Simulation summary

crystal, symmetry, case, functional, remark, result, experimental value
Ag3Cu3Sn2 intermetallic, "Amm2, No. 38", -1% biaxial strain in the (010) plane, PET-OMat-S (machine-learned potential), -, cell volume per atom 17.1 Å³/atom, -
IrRhCu6 intermetallic, "P-6m2, No. 187", at 4 GPa, DFT-PBE, -, D(E) averaged from about 0.2 eV below to about 0.2 eV above EF 0.893 states/eV per atom, -
Ta3VO8, P2/m, +1% biaxial strain in the (001) plane, DFT-r2SCAN, doubtful, cell volume per atom 11.7 Å³/atom, -
CsRbFe4As4 (cesium rubidium iron arsenide), "C2/m, No. 12", spins ferromagnetic, DFT-PBEsol, -, cell volume per atom 20.4 Å³/atom, -
AlGa2P3O12, "C2, No. 5", +3% uniaxial strain along [010], DFT-PBE, -, elastic strain energy 1.692 meV/atom; uniaxial stress (tension positive) 1.587 GPa, -
TiVSi4 (titanium vanadium silicide), "Amm2, No. 38", -2.4% biaxial strain in the (010) plane, vdW-DF-cx, "doubtful: the k-mesh, or the interpolation on it, may be too coarse", D(E) averaged from about 0.2 eV below to about 0.2 eV above EF 0.517 states/eV per atom, -
Pb4C3Ge, "P-43m, No. 215", -, DFT (LDA), -, bulk modulus K 78 GPa, -
Mg2Zn3O5 (magnesium zinc oxide), "R3m, No. 160", -, PBEsol+U, -, calculated smallest valence-to-conduction band gap at the same k-point 1.654 eV, "Zn0.6Mg0.4O (alloy, wurtzite, P63mc): optical gap 4.35 eV (film, 298 K, approximate, excitonic absorption edge, barrier layers, optical transmittance)"
NbMoRuCo intermetallic, "Pmmm, No. 47", +2.4% biaxial strain in the (001) plane, DFT-PBE, -, lattice constant a 3.806 Å; unit cell dimension b 4.016 Å; unit-cell parameter c 3.815 Å; ρ 9.934 g/cm^3; average distance from each atom to its closest neighbor 2.695 Å; d_min(Co–first shell) 2.695 Å, -
In2GaTe2Se, "Immm, No. 71", -1.5% uniaxial strain along [010], PBEsol+D3(BJ), -, D(E) averaged from about 0.2 eV below to about 0.2 eV above EF 0.391 states/eV per atom, -
HfPt intermetallic, "Pm-3m, No. 221", on the lattice of HfRu, MACE-MPA-0 (machine-learned potential), -, elastic stiffness c11 231.0 GPa; elastic stiffness c12 235.9 GPa; elastic stiffness c44 78.66 GPa, -
Ta5Pt3Si8 (tantalum platinum silicide), "Pm, No. 6", -, rev-vdW-DF2, -, cell volume per atom 15.3 Å³/atom, -